Within HISS, O interstitial near the o-Hf0.5Zr0.5O2(100)/a-SiO2 interface (4.8 Å into the amorphous SiO2 from interface 1, bonded to 2 Si at charge 0, bonded to 2 Si at charge -2, Fermi level at the VBM of orthorhombic Hf0.5Zr0.5O2, against O2 molecules) (remark: one site in one model; the defect moves or rebonds away from this site; its depth differs with its charge; not checked against measurements) is found to have a defect formation energy in charge state -1 of 5.95 eV and a defect formation energy in charge state -2 of 9.68 eV. an additional rhodium atom in the amorphous Ga2O3 matrix (ensemble mean over amorphous models, lowest-energy site in each) was studied in r2SCAN (remark: not checked against measurements; a learned potential made the glass), where its E(2+/3+) - E_VBM equals 0.89 eV and its E(+/2+) - E_VBM equals 1.60 eV. Within DD-PBE0 on HSE06 geometries, molybdenum replacing zirconium (Mo_Zr) in monoclinic zirconia (charge 0, spin 1, about C1 symmetry, nucleus: O with 1 Mo at 2.12 Å and 3 Zr at 2.16 to 2.26 Å, 2.12 Å from the atom with the most spin) is found to have a ¹⁷O A_iso of -0.23 MHz, a uniaxial hyperfine constant b of the oxygen-17 nucleus (A∥ = a + 2b) of -2.53 MHz, a ¹⁷O nuclear quadrupole coupling e²Qq/h of -2.10 MHz and an atomic spin population (Voronoi partitioning) of 0.045 electrons. Within r2SCAN+rVV10//rev-vdW-DF2, SiCl2F2(a) → SiClF2(a) + Cl(a) on Ti5Si3(0001)-Si/Ti (remark: not checked against measurements; run without spin, with rev-vdW-DF2's change with spin added; the program warned about an electronic state) is found to have a ΔEr (each adsorbed species calculated separately) of -1.90 eV. wurtzite ZnO with Na on 8.33% of the cation sites and Sc on 8.33% of the cation sites (stress-free, one quasi-random Zn40Na4Sc4O48 cell, lowest unconstrained path found for polarization reversal in 48 formula units) was studied in HSE06 on r2SCAN+rVV10 geometries (remark: not checked against measurements; its saddle is one of uniform reversal), where its ferroelectric switching energy barrier equals 69.7 meV per formula unit. Within HSE06, the complex formed by substitutional indium and substitutional gallium (In_Si–Ga_Si) in diamond cubic silicon (spin state with total moment 0 μB for defect charge 0 and 1 μB for defect charge -1) (remark: such values missed their lab check) is found to have a PL band width W(0 K) for electron capture by the 0 state of 0.15 eV and a PL band width W(0 K) for hole capture by the -1 state of 0.13 eV. The reaction O-TiCl3* + H2O → O-TiCl2(OH)* + HCl (co-reactant's ligand exchange; following O-H* + TiCl4 → O-TiCl3* + HCl; the grafted Ti is bonded to two O of the surface) on hydroxylated m-HfO2(-111) with 2.3 terminal and 2.3 bridging OH per nm² (lateral cell size 1.31 nm²) was studied in RPBE//r2SCAN+rVV10 (remark: not checked against measurements), where its reactant adsorption energy (negative if bound) equals -0.79 eV, its net energy change from isolated reactants to isolated products equals 0.25 eV and its E(separated products) − E(separated reactants) at the best site found equals -0.24 eV. cluster of 5 Pd atoms on Ag(111) (adsorption only, no surface reaction) was studied in RPBE (remark: the same calculation in r2SCAN+rVV10 missed its lab check; rests on an intact structure that is metastable against reacting with the surface), where its relative energy of the upright or heaped isomer with respect to the flat-lying isomer equals 0.60 eV. Within RPBE//rev-vdW-DF2, the reaction Al(CH3)2Cl* → Al(CH3)Cl* + CH3* on Al/Ni-terminated NiAl(110) precovered with 1.2 iPr-amd per nm² (1.64 nm² cell, iPr-amd: N,N'-diisopropylacetamidinate) (remark: the barrier may be too high, as the path starts above the reactants' lowest state; the saddle has no imaginary mode on a rigid slab) is found to have a transition-state energy relative to the gas-phase reactant of 1.46 eV. Within LAK with a full core hole on r2SCAN geometries, an O atom (of a hydroxyl; neighbours Ga at 2.00 Å (which has 5 O), In at 2.13 Å (5 O), In at 2.47 Å (5 O); H at 1.000 Å; 1.0 Å from the defect) at interstitial H (charge +1; as a hydroxyl; nearest metals Zn at 2.5 Å, Ga at 2.5 Å, Zn at 2.5 Å, In at 2.7 Å and In at 2.7 Å) in amorphous In-Ga-Zn oxide (In:Ga:Zn = 2:1:2) (1 eV broadening, energy scale calibrated to ZnO's measured peak) (remark: not checked against measurements; a learned potential made the glass; includes a lasting rearrangement of the glass) is found to have an O K-edge XANES peak height (absolute cross section, peak 1 of 2) of 0.74 Mb and an oxygen K-edge photoabsorption cross section at peak 2 of 2 of 1.28 Mb. Ti in place of Al at the NiAl(110) / TaN(0001) (WC-type, Ta-terminated) coincidence interface (1 solute per 1.51 nm², 13:20 surface unit cell match, twist angle 16.1°, TaN strain 1.5% and -0.6%) was studied in RPBE (remark: the same calculation in r2SCAN missed its lab check; an idealized interface, with no sites tried inside the TaN; the conductor would break within itself first), where its Rice-Wang change in work of separation per solute atom, solute on the NiAl fracture surface (negative if embrittling) equals -0.04 eV. Within HSE06, an O-vacancy–F complex near the SiO2/Si0.75Ge0.25(110) interface (Si0.75Ge0.25 strained to Si) (0.3 Å into the a-SiO2 from interface 1) (remark: one site in one model; a metastable level; this method missed its lab check) is found to have an Et − Ev (+1/0), Si0.75Ge0.25 of 0.68 eV and an Et − Ev (0/-1), Si0.75Ge0.25 of 0.62 eV.